Simulation summary

trigonal ZnSiTeO6 [P-31c]
functional: DFT-r2SCAN
√⟨u²⟩ per Cartesian component for Zn at 0 K: 0.044 Å
√⟨u²⟩ per Cartesian component for Si at 0 K: 0.040 Å
√⟨u²⟩ per Cartesian component for Te at 0 K: 0.028 Å
√⟨u²⟩ per Cartesian component for O at 0 K: 0.050 Å

Y3Pd [Pnma]
functional: DFT-r2SCAN
√⟨u²⟩ per Cartesian component for Y at 0 K: 0.044 Å
√⟨u²⟩ per Cartesian component for Pd at 0 K: 0.045 Å

Ba2Nb5O9 [P4/mmm]
functional: DFT-r2SCAN
√⟨u²⟩ per Cartesian component for Ba at 0 K: 0.036 Å
√⟨u²⟩ per Cartesian component for Nb at 0 K: 0.031 Å
√⟨u²⟩ per Cartesian component for O at 0 K: 0.055 Å

tetragonal Co2Sr5N4 [P4/ncc]
functional: DFT-r2SCAN
√⟨u²⟩ per Cartesian component for Sr at 0 K: 0.042 Å
√⟨u²⟩ per Cartesian component for Co at 0 K: 0.044 Å
√⟨u²⟩ per Cartesian component for N at 0 K: 0.066 Å

monoclinic MoNbCa2O6 [P21/c]
functional: r2SCAN+U
√⟨u²⟩ per Cartesian component for Ca at 0 K: 0.049 Å
√⟨u²⟩ per Cartesian component for Nb at 0 K: 0.031 Å
√⟨u²⟩ per Cartesian component for Mo at 0 K: 0.030 Å
√⟨u²⟩ per Cartesian component for O at 0 K: 0.057 Å

Ba5Se4S [Immm]
functional: r2SCAN+rVV10
√⟨u²⟩ per Cartesian component for Ba at 0 K: 0.040 Å
√⟨u²⟩ per Cartesian component for Se at 0 K: 0.046 Å
√⟨u²⟩ per Cartesian component for S at 0 K: 0.059 Å

BaC2S2O6F6 [C2/c]
functional: r2SCAN+rVV10
√⟨u²⟩ per Cartesian component for Ba at 0 K: 0.042 Å
√⟨u²⟩ per Cartesian component for C at 0 K: 0.064 Å
√⟨u²⟩ per Cartesian component for S at 0 K: 0.048 Å
√⟨u²⟩ per Cartesian component for O at 0 K: 0.069 Å
√⟨u²⟩ per Cartesian component for F at 0 K: 0.085 Å

Y4Ga2O9 [P21/c]
functional: DFT-r2SCAN
√⟨u²⟩ per Cartesian component for Y at 0 K: 0.036 Å
√⟨u²⟩ per Cartesian component for Ga at 0 K: 0.036 Å
√⟨u²⟩ per Cartesian component for O at 0 K: 0.057 Å